Computed values

crystal & space group & system & functional & cell volume per atom [A^3/atom] \\
\hline
CoPtPdCu & P4mm & spins parallel & PBEsol & 13.0 \\
Ni₂Nb₂Si₃Ge & P4mm & - & HSE06 & 13.5 \\